First-principles data

compound & symmetry & method & net magnetic moment μ [μB per atom] \\
\hline
Zn2Cr3O8 & P63mc & r²SCAN+U & 0.5 \\
Na2CaCoO4 & I-4 & r²SCAN+U & 0.0 \\